{"compound": "amorphous HfO₂ bearing 6.7 OH groups per square nanometer", "system": "O atom (in a molecule with no bond to the surface; bonded to H and S; donating an H bond to O) of intact adsorbed MeSO3H, at a coverage of 0.84/nm²", "method": "r2SCAN ΔSCF on r2SCAN+rVV10 geometries", "remark": "its lab check passed, but had no case like this; one small patch, and a learned potential made the glass; at best metastable, as a reacted form is lower", "O 1s core ionization energy (relative to the vacuum level of the surface with no adsorbate, calibrated using one experimental peak) [eV]": 537.70, "EB(O 1s) − EB(substrate O 1s) [eV]": 3.35, "O 1s XPS shift due to initial-state effects, measured from the substrate's own peak [eV]": 2.15, "O 1s core-level shift from the substrate line (final-state part only) [eV]": 1.20}
{"compound": "Ir(111), with a quarter layer of O in fcc hollows (2×2)", "system": "O atom (in OS; bonded to S) of reacted SOCl2 (split into ClOS (on Ir and O) and Cl (on Ir)), coverage 0.98 per nm²", "method": "RPBE ΔSCF on r2SCAN+rVV10 geometries", "remark": "other products may be lower", "binding energy of the O 1s photoemission line (zero at the Fermi level, calibrated using one measured line) [eV]": 530.70}
{"compound": "β-phase Ga₂O₃ (010) facet with a hydroxyl layer of 5.8 terminally bound and 5.8 bridge-bonded OH per nm²", "system": "O atom (in HOZn; bonded to H and Zn, and to Ga of the surface; accepting an H bond from O) of the adsorbed product of the step O-ZnEt* + H2O → O-Zn(OH)* + C2H6 (earlier: ZnEt2 binds at O-H and loses Et as C2H6), at a coverage of 0.73/nm²", "method": "HSE06 ΔSCF on r2SCAN+rVV10 geometries", "remark": "its lab check passed, but had no case like this; the product may have lower forms", "O 1s core ionization energy (relative to the vacuum level of the surface with no adsorbate, calibrated using one experimental peak) [eV]": 537.33, "EB(O 1s) − EB(substrate O 1s) [eV]": 1.58}
{"compound": "Ti(0001) (clean surface)", "system": "O atom (bonded to 3 Ti of the surface) of reacted acetylacetone (enol) (split into C5H7O (on Ti), O (on Ti) and H (on Ti)), at a coverage of 0.84/nm²", "method": "PBEsol ΔSCF on r2SCAN+rVV10 geometries", "remark": "its lab check passed, but had no case like this; other products may be lower", "binding energy of the O 1s photoemission line (zero at the Fermi level, calibrated using one measured line) [eV]": 530.42}
{"compound": "Ta(110) (clean surface)", "system": "O atom (in C5O5W; bonded to C, and to 3 Ta of the surface; one of 3 alike) of reacted W(CO)6 (split into C5O5W (on Ta) and CO (on Ta)), at a coverage of 0.81/nm²", "method": "PBEsol ΔSCF on r2SCAN+rVV10 geometries", "remark": "its lab check passed, but had no case like this; other products may be lower", "binding energy of the O 1s photoemission line (zero at the Fermi level, calibrated using one measured line) [eV]": 532.25}
{"compound": "hydroxylated α-cristobalite SiO₂(101) (single silanols, 4.9 OH/nm²)", "system": "surface O atom (bonded to H and Si, and to Ru of the adsorbate; level with the adsorbate-free surface's top heavy atom) beside the adsorbed product of the step O-Ru(EtCp)* + O3 → O-Ru(EtCpO3)* (earlier: Ru(EtCp)(dmpd) binds at O-H and loses dmpd as Hdmpd; dmpd = 2,4-dimethylpentadienyl), at a coverage of 0.61/nm²", "method": "PBEsol ΔSCF on r2SCAN+rVV10 geometries", "remark": "its lab check passed, but had no case like this; the product may have lower forms", "O 1s core ionization energy (relative to the vacuum level of the surface with no adsorbate, calibrated using one experimental peak) [eV]": 538.90, "EB(O 1s) − EB(substrate O 1s) [eV]": 0.96}
{"compound": "hydroxylated anatase TiO2(001), with 4.7 terminal OH per nm²", "system": "surface O atom (bonded to Ti; accepting an H bond from N, accepting an H bond from O; 0.2 Å below the adsorbate-free surface's top heavy atom) beside reacted NEt3 (turned into C6H16N (with H from the slab, with no bond to the surface)), coverage 0.78 per nm²", "method": "PBEsol ΔSCF on r2SCAN+rVV10 geometries", "remark": "the real surface's full reconstruction is left out; other products may be lower", "O 1s core ionization energy (relative to the vacuum level of the surface with no adsorbate, calibrated using one experimental peak) [eV]": 535.36, "EB(O 1s) − EB(substrate O 1s) [eV]": -0.33}
{"compound": "hydroxylated α-Al₂O₃(0001) (5.1 terminal OH/nm², 5.1 bridging OH/nm²)", "system": "surface O atom (bonded to 3 Al; 2.3 Å below the adsorbate-free surface's top heavy atom) beside the adsorbed product of the step O-H* + ZrCp(NMe2)3 → O-Zr(C5H5)(NMe2)2* + HNMe2, at a coverage of 0.73/nm²", "method": "PBEsol ΔSCF on r2SCAN+rVV10 geometries", "remark": "its lab check passed, but had no case like this; the product may have lower forms", "O 1s core ionization energy (relative to the vacuum level of the surface with no adsorbate, calibrated using one experimental peak) [eV]": 536.15, "EB(O 1s) − EB(substrate O 1s) [eV]": -0.36}
{"compound": "(0001) face of hexagonal-phase La₂O₃ after hydroxylation, with OH at an areal density of 10.0 nm⁻²", "system": "O atom (in C3H8AlO2; bonded to H and Al; accepting an H bond from O) of the adsorbed product of the step O-AlMe(OiPr)* + H2O → O-Al(OH)(OiPr)* + CH4 (earlier: AlMe2(OiPr) monomer binds at O-H and loses Me as CH4), at a coverage of 0.83/nm²", "method": "r2SCAN ΔSCF on r2SCAN+rVV10 geometries", "remark": "its lab check passed, but had no case like this; one of several forms of this termination; the surface is metastable, as it has a lower form; the product may have lower forms; a little less sure, as it converged slowly", "O 1s core ionization energy (relative to the vacuum level of the surface with no adsorbate, calibrated using one experimental peak) [eV]": 535.78}
{"compound": "hydroxylated w-ZnO(10-10), 3.0 OH_t + 3.0 OH_b + 3.0 H₂O per nm²", "system": "surface O atom (bonded to Zn, and to Ti of the adsorbate; accepting an H bond from O; 0.1 Å below the adsorbate-free surface's top heavy atom) beside the adsorbed product of the step O-H* + TiCl4 → O-TiCl3* + HCl, at a coverage of 0.75/nm²", "method": "r2SCAN ΔSCF on r2SCAN+rVV10 geometries", "remark": "its lab check passed, but had no case like this; the product may have lower forms", "O 1s core ionization energy (relative to the vacuum level of the surface with no adsorbate, calibrated using one experimental peak) [eV]": 534.97, "EB(O 1s) − EB(substrate O 1s) [eV]": 0.01, "O 1s XPS shift due to initial-state effects, measured from the substrate's own peak [eV]": -0.16, "O 1s core-level shift from the substrate line (final-state part only) [eV]": 0.17}
{"compound": "OH-terminated m-ZrO₂(001) (7.5 bridging OH nm⁻²)", "system": "surface O atom (bonded to 2 Zr, and to Hf of the adsorbate; 0.2 Å below the adsorbate-free surface's top heavy atom) beside the adsorbed product of the step O-H* + O-Hf(NEtMe)3* → (O)2Hf(NEtMe)2* + HNEtMe (earlier: Hf(NEtMe)4 binds at O-H and loses NEtMe as HNEtMe), at a coverage of 0.93/nm²", "method": "r2SCAN ΔSCF on r2SCAN+rVV10 geometries", "remark": "its lab check passed, but had no case like this; the product may have lower forms", "O 1s core ionization energy (relative to the vacuum level of the surface with no adsorbate, calibrated using one experimental peak) [eV]": 535.65, "EB(O 1s) − EB(substrate O 1s) [eV]": 0.62, "O 1s XPS shift due to initial-state effects, measured from the substrate's own peak [eV]": 0.41, "O 1s core-level shift from the substrate line (final-state part only) [eV]": 0.21}
{"compound": "orthorhombic Hf0.5Zr0.5O2 between W(001) electrodes with 6.0 more O per nm²", "system": "O atom (bonded to 2 Zr at 2.06 to 2.49 Å and 2 Hf at 2.16 to 2.23 Å; 2.3 Å from the defect's centre; 4.3 Å into the orthorhombic Hf0.5Zr0.5O2 from the electrode's outer plane that the polarization points towards) at an O vacancy (2.1 Å into the orthorhombic Hf0.5Zr0.5O2 from the electrode's outer plane that the polarization points towards) in a stack", "method": "PBEsol ΔSCF on r2SCAN geometries", "remark": "atoms' shifts narrowly missed their lab check; one small model of the interface; the stack has a lower, rebuilt form; the oxide's binding energies are probably too high", "O 1s CEBE (zero at EF, scale calibrated to one measured line) [eV]": 531.29}